First-principles data

We ran HSE06 with spin-orbit coupling on rhombohedral BiI3 (R-3) (on the r2SCAN+rVV10 structure) and found that its theoretical band gap is 1.80 eV. As measured, it has a band gap of 1.7 eV (direct).
We ran BLYP on orthoferrite TmFeO3 (remark: 4f levels left out) and found that its theoretical band gap is 0.52 eV.